Simulation summary

barium gold arsenide BaAu2As4 (space group Fddd) | r²SCAN+rVV10 | valence-band separation Ev1 − Ev2: 0.85 eV
cesium rubidium tin fluoride Cs2RbSn2F7 (space group C2/m) | r²SCAN | valence-band separation Ev1 − Ev2: 0.34 eV
KHg(SCN)3 (space group P21/m) | r²SCAN | valence-band separation Ev1 − Ev2: 0.00 eV
Y2Cu2O2TeSe (space group P4mm) | r²SCAN | valence-band separation Ev1 − Ev2: 0.00 eV
RbPbRhF6 (space group Imma) | r²SCAN | valence-band separation Ev1 − Ev2: 0.10 eV
Ca3Ga2Sn2SiO12 (space group I41/acd) | r²SCAN | valence-band separation Ev1 − Ev2: 0.00 eV
C36H42O2 (space group P-1) | r²SCAN+rVV10 | valence-band separation Ev1 − Ev2: 1.00 eV
C14H26MgO20S2 (space group P-1) | r²SCAN+rVV10 | valence-band separation Ev1 − Ev2: 0.22 eV
AlAsBr6 (space group C2/m) | r²SCAN+rVV10 | valence-band separation Ev1 − Ev2: 0.00 eV
CaZnSnF6 (space group P312) | r²SCAN | valence-band separation Ev1 − Ev2: 2.14 eV
InSiS3 (space group P-31m) | r²SCAN+rVV10 | valence-band separation Ev1 − Ev2: 0.29 eV
C14H17IO3 (space group P-1) | r²SCAN+rVV10 | valence-band separation Ev1 − Ev2: 0.01 eV
C2H3Cl3 (space group P21/c) | r²SCAN+rVV10 | valence-band separation Ev1 − Ev2: 0.00 eV
TaOI2Cl (space group C2/m) | r²SCAN+rVV10 | valence-band separation Ev1 − Ev2: 0.26 eV
sodium thorium tungsten oxide Na4ThW4O16 (space group I41/a) | r²SCAN | valence-band separation Ev1 − Ev2: 0.00 eV
C15H15NO (space group P21) | r²SCAN+rVV10 | valence-band separation Ev1 − Ev2: 0.00 eV
Mg-Bi compound MgBi (space group P212121) | r²SCAN+rVV10 | valence-band separation Ev1 − Ev2: 0.00 eV
rubidium silver technetium oxide RbAgTc2O8 (space group C2/m) | r²SCAN | valence-band separation Ev1 − Ev2: 0.49 eV
cesium lead cadmium bromide Cs2PbCdBr6 (space group Fm-3m) | r²SCAN+rVV10 | valence-band separation Ev1 − Ev2: 0.75 eV
Er2CF2 (space group P-3m1) | r²SCAN | valence-band separation Ev1 − Ev2: 0.00 eV
C13H6F5N (space group P-1) | r²SCAN+rVV10 | valence-band separation Ev1 − Ev2: 0.00 eV
barium lutetium tungsten oxide Ba3Lu2WO9 (space group P-3m1) | r²SCAN | valence-band separation Ev1 − Ev2: 0.00 eV
barium strontium zirconium oxide BaSr2ZrO5 (space group Immm) | r²SCAN | valence-band separation Ev1 − Ev2: 0.00 eV
NaZnInCl4 (space group P21/m) | r²SCAN+rVV10 | valence-band separation Ev1 − Ev2: 0.00 eV
Li-Hf-Rh-Sn compound LiHfRhSn (space group F-43m) | r²SCAN | valence-band separation Ev1 − Ev2: 0.31 eV
potassium lead fluoride KPb2F5 (space group Cmcm) | r²SCAN | valence-band separation Ev1 − Ev2: 0.15 eV
Na2Si2O5 (space group P21/c) | r²SCAN | valence-band separation Ev1 − Ev2: 0.00 eV
C12H11N3O (space group P21) | r²SCAN+rVV10 | valence-band separation Ev1 − Ev2: 0.04 eV
Li6MgBr2Cl6 (space group Fm-3m) | r²SCAN | valence-band separation Ev1 − Ev2: 0.00 eV
cesium potassium cadmium fluoride CsKCd2F6 (space group P4/mmm) | r²SCAN | valence-band separation Ev1 − Ev2: 0.00 eV
RbAu(SeO4)2 (space group P-1) | r²SCAN | valence-band separation Ev1 − Ev2: 0.26 eV
OsOF4 (space group P212121) | r²SCAN+rVV10 | valence-band separation Ev1 − Ev2: 0.00 eV